DFT results

* Hg2CdTeSe2 [Cmc21], free carriers (electrons): r2SCAN + spin-orbit coupling (remark: The undoped crystal's own electrons and holes change the coefficient by 10 μV/K or more up to 10¹⁸ per cm³ at 300 K, up to 10¹⁸ at 600 K and up to 10¹⁹ at 900 K, and the second set's often at heavier doping and lower temperature too. Those values hang on the gap, and on giving electrons and holes the same relaxation time. r2SCAN usually makes a gap too narrow. HSE06 gives these bands a gap of 0.29 eV) peak τ-scaled power factor σS²/τ at room temperature 0.52 ×10¹⁰ W/(m K² s), peak τ-scaled power factor σS²/τ at 600 K 1.8 ×10¹⁰ W/(m K² s), peak τ-scaled power factor σS²/τ at 900 K 3.8 ×10¹⁰ W/(m K² s)
* CaTe2 [I4/mcm], electrons: HSE06 + spin-orbit coupling peak τ-scaled power factor σS²/τ at room temperature 64 ×10¹⁰ W/(m K² s), peak τ-scaled power factor σS²/τ at 600 K 150 ×10¹⁰ W/(m K² s), peak τ-scaled power factor σS²/τ at 900 K 200 ×10¹⁰ W/(m K² s)
* CaTiTeO6 [P312], p-type transport: HSE06 + spin-orbit coupling (remark: The holes are so heavy that they may hop rather than move in bands, which the calculation assumes) peak τ-scaled power factor σS²/τ at room temperature 16 ×10¹⁰ W/(m K² s), peak τ-scaled power factor σS²/τ at 600 K 19 ×10¹⁰ W/(m K² s), peak τ-scaled power factor σS²/τ at 900 K 20 ×10¹⁰ W/(m K² s)
* InAl3Sb4 [P-43m], holes: HSE06 + spin-orbit coupling peak τ-scaled power factor σS²/τ at room temperature 5.4 ×10¹⁰ W/(m K² s), peak τ-scaled power factor σS²/τ at 600 K 16 ×10¹⁰ W/(m K² s), peak τ-scaled power factor σS²/τ at 900 K 34 ×10¹⁰ W/(m K² s)
* BaSi7P10 [P1], p-type transport: HSE06 + spin-orbit coupling peak τ-scaled power factor σS²/τ at room temperature 9.3 ×10¹⁰ W/(m K² s), peak τ-scaled power factor σS²/τ at 600 K 15 ×10¹⁰ W/(m K² s), peak τ-scaled power factor σS²/τ at 900 K 16 ×10¹⁰ W/(m K² s)
* GeB4O7 [Pmn21], holes: HSE06 + spin-orbit coupling peak τ-scaled power factor σS²/τ at room temperature 8.0 ×10¹⁰ W/(m K² s), peak τ-scaled power factor σS²/τ at 600 K 26 ×10¹⁰ W/(m K² s), peak τ-scaled power factor σS²/τ at 900 K 40 ×10¹⁰ W/(m K² s)
* PtSnS4 [C2/m], free carriers (electrons): r2SCAN + spin-orbit coupling peak τ-scaled power factor σS²/τ at room temperature 30 ×10¹⁰ W/(m K² s), peak τ-scaled power factor σS²/τ at 600 K 61 ×10¹⁰ W/(m K² s), peak τ-scaled power factor σS²/τ at 900 K 76 ×10¹⁰ W/(m K² s)
* AgBi2InS5 [Cmc21], p-type transport: r2SCAN + spin-orbit coupling (remark: The undoped crystal's own electrons and holes change the coefficient by 10 μV/K or more up to 10¹⁸ per cm³ at 900 K, and the second set's often at heavier doping and lower temperature too. Those values hang on the gap, and on giving electrons and holes the same relaxation time. r2SCAN usually makes a gap too narrow. HSE06 gives these bands a gap of 1.51 eV) peak τ-scaled power factor σS²/τ at room temperature 7.2 ×10¹⁰ W/(m K² s), peak τ-scaled power factor σS²/τ at 600 K 15 ×10¹⁰ W/(m K² s), peak τ-scaled power factor σS²/τ at 900 K 19 ×10¹⁰ W/(m K² s)
* Ca2HfS4 [Cmmm], electrons: HSE06 + spin-orbit coupling (PF/τ)_max (300 K, abs(S) ≥ 100 μV/K) 7.7 ×10¹⁰ W/(m K² s)
* Sr3AlSb3 [Cmce], free carriers (electrons): HSE06 + spin-orbit coupling (PF/τ)_max (300 K, abs(S) ≥ 100 μV/K) 2.6 ×10¹⁰ W/(m K² s), (PF/τ)_max (600 K, abs(S) ≥ 100 μV/K) 14 ×10¹⁰ W/(m K² s)
* SbAsO4 [P21/m], free carriers (electrons): HSE06 + spin-orbit coupling peak τ-scaled power factor σS²/τ at room temperature 17 ×10¹⁰ W/(m K² s), peak τ-scaled power factor σS²/τ at 600 K 47 ×10¹⁰ W/(m K² s), peak τ-scaled power factor σS²/τ at 900 K 72 ×10¹⁰ W/(m K² s)
* AsTeSe2 [P1], free carriers (electrons): HSE06 + spin-orbit coupling peak τ-scaled power factor σS²/τ at room temperature 7.7 ×10¹⁰ W/(m K² s), peak τ-scaled power factor σS²/τ at 600 K 23 ×10¹⁰ W/(m K² s), peak τ-scaled power factor σS²/τ at 900 K 40 ×10¹⁰ W/(m K² s)
* BaGe2P2 [P42mc], free carriers (electrons): r2SCAN + spin-orbit coupling (remark: The undoped crystal's own electrons and holes change the coefficient by 10 μV/K or more up to 10¹⁸ per cm³ at 900 K, and the second set's often at heavier doping and lower temperature too. Those values hang on the gap, and on giving electrons and holes the same relaxation time. r2SCAN usually makes a gap too narrow. HSE06 gives these bands a gap of 1.25 eV) peak τ-scaled power factor σS²/τ at room temperature 13 ×10¹⁰ W/(m K² s), peak τ-scaled power factor σS²/τ at 600 K 30 ×10¹⁰ W/(m K² s), peak τ-scaled power factor σS²/τ at 900 K 42 ×10¹⁰ W/(m K² s)
* lithium monosilicide [I41/a], p-type transport: HSE06 + spin-orbit coupling peak τ-scaled power factor σS²/τ at room temperature 10 ×10¹⁰ W/(m K² s), peak τ-scaled power factor σS²/τ at 600 K 29 ×10¹⁰ W/(m K² s), peak τ-scaled power factor σS²/τ at 900 K 55 ×10¹⁰ W/(m K² s)
* ordered Ba1.5Ca0.5Ge [Ibam], p-type transport: HSE06 + spin-orbit coupling peak τ-scaled power factor σS²/τ at room temperature 5.5 ×10¹⁰ W/(m K² s), peak τ-scaled power factor σS²/τ at 600 K 16 ×10¹⁰ W/(m K² s), peak τ-scaled power factor σS²/τ at 900 K 24 ×10¹⁰ W/(m K² s)
* CaMoN3 [C2/m], p-type transport: HSE06 + spin-orbit coupling peak τ-scaled power factor σS²/τ at room temperature 36 ×10¹⁰ W/(m K² s), peak τ-scaled power factor σS²/τ at 600 K 46 ×10¹⁰ W/(m K² s), peak τ-scaled power factor σS²/τ at 900 K 48 ×10¹⁰ W/(m K² s)